First-principles data

rhombohedral SrRh$_2$Ga in R$\bar{3}$m
functional: r2SCAN
volume-specific absorption cross-section σ$_{abs}$/V of a small sphere in H₂O (400–700 nm): 23 μm²/μm³
volume-specific absorption cross-section σ$_{abs}$/V of a small sphere in H₂O (700–1350 nm): 4.9 μm²/μm³

orthorhombic La$_2$AgZn$_5$ in Cmcm
functional: r2SCAN
volume-specific absorption cross-section σ$_{abs}$/V of a small sphere in H₂O (400–700 nm): 20 μm²/μm³
volume-specific absorption cross-section σ$_{abs}$/V of a small sphere in H₂O (700–1350 nm): 4.6 μm²/μm³

hexagonal ScPdAs in P6$_3$mc
functional: r2SCAN
volume-specific absorption cross-section σ$_{abs}$/V of a small sphere in H₂O (400–700 nm): 9.4 μm²/μm³
volume-specific absorption cross-section σ$_{abs}$/V of a small sphere in H₂O (700–1350 nm): 3.3 μm²/μm³

orthorhombic Y$_3$Pd$_5$Si in Imma
functional: r2SCAN
volume-specific absorption cross-section σ$_{abs}$/V of a small sphere in H₂O (400–700 nm): 20 μm²/μm³
volume-specific absorption cross-section σ$_{abs}$/V of a small sphere in H₂O (700–1350 nm): 6.5 μm²/μm³

monoclinic Ag$_2$Au$_2$Zn$_3$ in C2/m
functional: r2SCAN
volume-specific absorption cross-section σ$_{abs}$/V of a small sphere in H₂O (400–700 nm): 16 μm²/μm³
volume-specific absorption cross-section σ$_{abs}$/V of a small sphere in H₂O (700–1350 nm): 1.8 μm²/μm³

triclinic Mo$_2$Pd$_4$Pt$_3$ in P$\bar{1}$
functional: r2SCAN
volume-specific absorption cross-section σ$_{abs}$/V of a small sphere in H₂O (400–700 nm): 7.9 μm²/μm³
volume-specific absorption cross-section σ$_{abs}$/V of a small sphere in H₂O (700–1350 nm): 2.5 μm²/μm³

orthorhombic Co$_2$Pd$_2$Pt in Immm
functional: r2SCAN
volume-specific absorption cross-section σ$_{abs}$/V of a small sphere in H₂O (400–700 nm): 14 μm²/μm³
volume-specific absorption cross-section σ$_{abs}$/V of a small sphere in H₂O (700–1350 nm): 3.4 μm²/μm³

rhombohedral AgCu$_3$Se$_3$ in R$\bar{3}$
functional: r2SCAN
volume-specific absorption cross-section σ$_{abs}$/V of a small sphere in H₂O (400–700 nm): 17 μm²/μm³
volume-specific absorption cross-section σ$_{abs}$/V of a small sphere in H₂O (700–1350 nm): 19 μm²/μm³

Sc3PtAuIn3 in P-6
functional: r2SCAN
volume-specific absorption cross-section σ$_{abs}$/V of a small sphere in H₂O (400–700 nm): 17 μm²/μm³
volume-specific absorption cross-section σ$_{abs}$/V of a small sphere in H₂O (700–1350 nm): 4.1 μm²/μm³

CaHfIr2Al in I-4m2
functional: r2SCAN
volume-specific absorption cross-section σ$_{abs}$/V of a small sphere in H₂O (400–700 nm): 15 μm²/μm³
volume-specific absorption cross-section σ$_{abs}$/V of a small sphere in H₂O (700–1350 nm): 7.0 μm²/μm³

Hf4CoCu in P4/mmm
functional: r2SCAN
volume-specific absorption cross-section σ$_{abs}$/V of a small sphere in H₂O (400–700 nm): 13 μm²/μm³
volume-specific absorption cross-section σ$_{abs}$/V of a small sphere in H₂O (700–1350 nm): 5.1 μm²/μm³

rhombohedral Y$_2$PS in R$\bar{3}$m
functional: r2SCAN
volume-specific absorption cross-section σ$_{abs}$/V of a small sphere in H₂O (400–700 nm): 8.5 μm²/μm³
volume-specific absorption cross-section σ$_{abs}$/V of a small sphere in H₂O (700–1350 nm): 33 μm²/μm³

MgRhSi in Pnma
functional: r2SCAN
volume-specific absorption cross-section σ$_{abs}$/V of a small sphere in H₂O (400–700 nm): 19 μm²/μm³
volume-specific absorption cross-section σ$_{abs}$/V of a small sphere in H₂O (700–1350 nm): 5.8 μm²/μm³

cubic BaCuAl in P2$_1$3
functional: r2SCAN
volume-specific absorption cross-section σ$_{abs}$/V of a small sphere in H₂O (400–700 nm): 22 μm²/μm³
volume-specific absorption cross-section σ$_{abs}$/V of a small sphere in H₂O (700–1350 nm): 4.1 μm²/μm³

tetragonal MnCuAu$_2$ in P4/mmm
functional: r2SCAN
volume-specific absorption cross-section σ$_{abs}$/V of a small sphere in H₂O (400–700 nm): 26 μm²/μm³
volume-specific absorption cross-section σ$_{abs}$/V of a small sphere in H₂O (700–1350 nm): 3.2 μm²/μm³

CaY4Pd15 in P4/mmm
functional: r2SCAN
volume-specific absorption cross-section σ$_{abs}$/V of a small sphere in H₂O (400–700 nm): 9.3 μm²/μm³
volume-specific absorption cross-section σ$_{abs}$/V of a small sphere in H₂O (700–1350 nm): 6.6 μm²/μm³